Simulation summary

Compound & Symmetry & expt. & Theory & Result \\
\hline
Sr2YSbO6 & Fm-3m, No. 225 & - & r²SCAN+rVV10 & calculated density 5.63 g cm⁻³; E_hull (compound itself excluded from the hull) 50 meV/atom; cohesive energy 5.78 eV/atom \\
LaRhSi2 & Cmcm, No. 63 & superconducting temperature = 3.42 K (oC16 (CeNiSi2 type)) & isotropic Eliashberg theory in PBEsol & Tc (isotropic Migdal–Eliashberg) 3.2 K \\